Calculated properties

We ran r²SCAN's bands fitted to HSE06's (with spin-orbit coupling) on Cu2MgSiS4 [Pmn21, orthorhombic] and found that its band-gap energy of the bands employed, from HSE06 with spin-orbit coupling (SOC) is 3.07 eV.